a-HfO2 with a surface OH coverage of 6.7 per nm², reaction O-H* + ZrCp(NMe2)3 → O-Zr(C5H5)(NMe2)2* + HNMe2 (ZrCp(NMe2)3 = (cyclopentadienyl)tris(dimethylamido)zirconium) at a full inhibitor layer of butanethiol (bound by BuSH + OH* → C4H9S* + H2O; 3.3 per nm²), less one molecule per cell,, surface cell area 1.19 nm² by optB88-vdW//r2SCAN+rVV10 (remark: not checked against measurements; one patch of a glass that a learned potential made) => reaction energy (from the separated reactants to the adsorbed products) -1.62 eV